DFT results

formula, symmetry, case, functional, density of states N(E) averaged over approximately EF ± 0.4 eV [states/eV per atom]
Ir3Al4, R-3m, "neutral Al-on-Ir antisite (11-fold site), 28-atom cell", TPSS, 0.287